crystal; symmetry; case; functional; remark; result
Mg2K3SbO6; C2/m; -; r2SCAN; -; "electron density of states mass 0.43 m_e; effective density of conduction states at 300 K 7.1e+18 per cm³; distance to the next conduction band 2.47 eV; hole mass 3.7 m_e; hole density of states mass 5.6 m_e; effective density of valence states at 300 K 3.3e+20 per cm³"
Ca2RuAl3; P63/mmc; -; r2SCAN; -; "mean Bader charge (Ca) 1.29 e; mean Bader charge (Ru) -3.10 e; mean Bader charge (Al) 0.17 e"
CuNi3La2; Fmmm; -; r2SCAN; -; "field gradient Vzz (Cu) 5.93 ×10²¹ V/m²; field gradient's asymmetry (Cu) 0.04; quadrupole coupling size (Cu) 31.5 MHz; highest NQR line (Cu) 15.8 MHz"
W2AmKO8; C2/m; -; r2SCAN; -; "field gradient Vzz (K) -1.64 ×10²¹ V/m²; field gradient's asymmetry (K) 0.92; quadrupole coupling size (K) 2.39 MHz; highest NQR line (K) 1.35 MHz"
RhNi3V; Cm; -; r2SCAN; -; formation energy -0.17 eV per atom
Zr2FePdBi2; I-42d; 57Fe Mössbauer spectrum; r2SCAN; -; "isomer shift against α-iron (Fe) 0.25 mm/s; quadrupole splitting (Fe) 0.07 mm/s; field gradient Vzz (Fe) 0.43 ×10²¹ V/m²; field gradient's asymmetry (Fe) 0.00"
SnRhCa; P4/nmm; -; r2SCAN; -; bulk modulus 65 GPa
AlSc6Sb2; P-62m; -; r2SCAN; -; "reflectance (450 nm) 37 %; reflectance (550 nm) 42 %; reflectance (633 nm) 51 %; reflectance (650 nm) 52 %"
Cs2Yb2SbP; P4mm; -; r2SCAN+rVV10; -; computed band gap with spin-orbit coupling 0.00 eV
Bi4Ni; P4/nbm; -; r2SCAN+rVV10; -; states at the Fermi level 0.49 per eV per atom
Ru4EuLaSi4; P4/mmm; -; r2SCAN; -; volume 17.7 Å³ per atom
VNi6Rh2; C2/m; -; r2SCAN; -; "mean Bader charge (V) 1.23 e; mean Bader charge (Ni) -0.04 e; mean Bader charge (Rh) -0.50 e"
Al2ZnNi5; I4/mmm; -; r2SCAN; -; "interband ε2 (3 eV) 7.6; interband ε2 (5 eV) 10"
Sn5GaAu4; Immm; -; r2SCAN; -; resistivity times mean free path along worst axis 20.7 ×10⁻¹⁶ Ω m²
Np2Cs3OCl10; C2/m; -; r2SCAN+U; -; "mean Bader charge (Cs) 0.90 e; mean Bader charge (Np) 2.46 e; mean Bader charge (O) -1.03 e; mean Bader charge (Cl) -0.66 e"
TcLuBa2O6; Fm-3m; -; HSE06; -; computed least direct gap 1.44 eV
In2La; P6/mmm; -; r2SCAN; -; "interband ε2 (3 eV) 13; interband ε2 (5 eV) 8.9"
Ga4AgPt3Y2; P-4m2; -; r2SCAN; -; "plasma frequency 4.70 eV; rms Fermi velocity 5.70 ×10⁵ m/s; resistivity times mean free path 13.4 ×10⁻¹⁶ Ω m²; lowest plasma frequency 2.71 eV; highest plasma frequency 5.43 eV; resistivity times mean free path along best axis 10.1 ×10⁻¹⁶ Ω m²"
Ni9Nb2La; R-3m; -; r2SCAN; -; "states at the Fermi level per eV per atom of its element (La 5d) 0.33; states at the Fermi level per eV per atom of its element (La 4f) 0.051; states at the Fermi level per eV per atom of its element (Nb 4d) 0.82; states at the Fermi level per eV per atom of its element (Ni 3d) 0.62"
Ti2ZrH4; Fd-3m; -; r2SCAN; -; "reflectance (450 nm) 46 %; reflectance (550 nm) 60 %; reflectance (633 nm) 69 %; reflectance (650 nm) 69 %"
Pt2PbO4; P-1; -; r2SCAN; -; "nearest neighbours (Pt–O) 1.98 Å; nearest neighbours (Pb–O) 2.40 Å"
BiTi5; P-62m; -; r2SCAN; -; "reflectance (450 nm) 55 %; reflectance (550 nm) 55 %; reflectance (633 nm) 57 %; reflectance (650 nm) 58 %"
Li3CoH6; C2/m; -; r2SCAN; -; "electron mass (at 6° from the normal to the bc plane) 0.87 m_e; electron mass (along b) 1.1 m_e; electron mass (at 6° from c) 1.4 m_e"
Bi2NbO5F; Pca21; -; r2SCAN; -; "hole mass (along c) 1.7 m_e; hole mass (along a) 2.2 m_e"
Cs3Dy3PaS8; R-3m; -; HSE06; 4f levels left out; computed band gap 1.71 eV
La4Ge2Te; I-42d; -; r2SCAN; -; bulk modulus 47 GPa
CsPdGaF6; P312; -; r2SCAN; -; "electrons per atom (filled shells, Ga 4p) 0.5; band centre from the valence band top (filled shells, Ga 4p) -4.66 eV; electrons per atom (filled shells, F 2p) 5.6; band centre from the valence band top (filled shells, F 2p) -3.35 eV"
InZnCaSr; F-43m; -; r2SCAN; -; "reflectance (450 nm) 64 %; reflectance (550 nm) 58 %; reflectance (633 nm) 54 %; reflectance (650 nm) 55 %"
ScLaS3; Pnma; -; r2SCAN; -; "bulk over shear modulus 1.89; longitudinal sound speed 5.57 km/s; transverse sound speed 3.10 km/s; mean sound speed 3.45 km/s; Debye temperature 369 K; minimum lattice thermal conductivity 0.84 W/(m K)"
In4Pt4Pd5; I4/m; -; r2SCAN; -; resistivity times mean free path along worst axis 16.1 ×10⁻¹⁶ Ω m²
Np2YTl3Te6; C2/m; -; r2SCAN+rVV10; -; net magnetic moment 0.67 μB per atom
Pb6Bi2Se2S7; R-3m; -; r2SCAN+rVV10; -; "field gradient Vzz (Bi) -0.16 ×10²¹ V/m²; field gradient's asymmetry (Bi) 0.00; quadrupole coupling size (Bi) 1.64 MHz; highest NQR line (Bi) 0.273 MHz; field gradient Vzz (Se) -4.79 ×10²¹ V/m²; field gradient's asymmetry (Se) 0.00"